DFT results

We ran hybrid DFT (HSE06) on orthorhombic CaCs2ICl3 (Immm) (remark: doubtful: it includes the strain energy of another functional's geometry) and found that its alloy formation enthalpy from the I4/mmm parent compounds Cs2CaI4 and Cs2CaCl4 is 54.48 meV/atom.